First-principles data

At the r2SCAN meta-GGA level, orthorhombic calcium indate (space group Cmcm) ((100) in-plane biaxial strain of +1.5%) (remark: without LO-TO splitting) shows a top zone-centre optical mode of 605 1/cm.

At the PET-OMAD-S (machine-learned potential) level, cubic ZrPtSn (space group F4̄3m) (uniaxial [001] strain of +3%) (remark: without LO-TO splitting) shows a top zone-centre optical mode of 189 1/cm.

According to SCAN+rVV10, trigonal InGa₃P₃As (space group P3m1) has a mean atomic volume of 22 Å³ per atom.

According to r2SCAN+SOC, tetragonal LaLiBi₂ (space group P4/nmm) has a calculated band gap of 0.0 eV.

At the DFT (PBEsol) level, Zr4Ag3AuZn4 (space group Imm2) shows a longitudinal acoustic velocity (polycrystalline average) of 4.531 km/s, a transverse elastic wave velocity in the polycrystal of 2.328 km/s and an elastic Debye temperature θ_D of 300.9 K.

According to DFT (PBEsol), tetragonal CaLa₂InN (space group P4/mmm) (fixed SrLa₂InN cell) has a phonon-limited in-plane resistivity ρ_ab at 300 K of 90.94 micro-ohm cm, a c-axis ρ_e-ph at 300 K of 90.44 micro-ohm cm, a λ_e-ph of 0.427 and a mean free path l_e of conduction electrons at 300 K of 3.764 nm.

According to r2SCAN meta-GGA, Ga3P2Sb (space group Imm2) has a density of 4.768 g/cm^3, an average nearest-neighbor distance of 2.405 Å, a lattice constant a of 4.010 Å, a unit cell dimension b of 12.03 Å, a c-axis lattice parameter of 5.674 Å and an average Ga-site bond length (first coordination sphere) of 2.426 Å.

According to r2SCAN+rVV10, tetragonal Ti₄Co₂Al₃Ga₃ (space group I4/mmm) has a net spin moment of 0.1 Bohr magnetons per atom.

At the DFT (PBEsol) level, tetragonal AgSc₄Zr (space group P4/mmm) (fixed MgSc₄Zr cell) shows a ρ(300 K) of 91 micro-ohm cm.

According to PET-OMat-S (machine-learned potential), In2AlAs2Sb (space group Imm2) has a lowest zone-centre optic mode frequency (negative when imaginary) of 47.30 1/cm, an average lattice thermal conductivity at 300 K of 12.26 W m-1 K-1 and an average lattice thermal conductivity of the isotopically pure crystal at 300 K of 12.30 W m-1 K-1.

According to r2SCAN meta-GGA, orthorhombic Ba₃SnS₄ (space group Pmm2) (at a pressure of 4 GPa) has a density of 4.896 g/cm^3, an average nearest-neighbor distance of 2.873 Å, a shortest center-to-vertex distance in the Sn coordination polyhedron of 2.584 Å, a longest center-to-vertex distance in the Sn coordination polyhedron of 2.738 Å and a volumetric change of -11.02 %.

At the mBEEF level, orthorhombic CaVNiSb₂ (space group F222) shows an electronic density of states near the Fermi level (within about 0.4 eV) of 0.479 states/eV per atom, a spin polarisation near the Fermi level of 3.65 % and a largest single-site spin moment (m_max) of 2.220 μ_B.

According to HSE06 hybrid DFT, triclinic MgBi₄O₈ (space group P1̄) (remark: without LO-TO splitting) has a top zone-centre optical mode of 590 1/cm.

At the HSE06 hybrid DFT level, NaAg2BiBr3Cl3 (space group P1) shows a calculated lowest direct band-gap energy E_dir of 3.727 eV.

According to HSE06 hybrid DFT, trigonal LiTlRuH₆ (space group P312) has a calculated lowest direct band-gap energy E_dir of 2.107 eV.

At the SevenNet-l3i5 (machine-learned potential) level, tetragonal Au₆Pd (space group P4/mmm) shows a bulk elastic modulus of 126 GPa.